Computed values

Formula; Symmetry; System; Method; Calculated Eg (direct) [eV]
wurtzite Si0.5Ge0.5; -; -1.2% axial strain in the [11-20] direction; hybrid DFT (HSE06); 1.089
Li2HOI; Pnma; +1.8% shear strain between [100] and [010]; PBE0@PBE; 6.124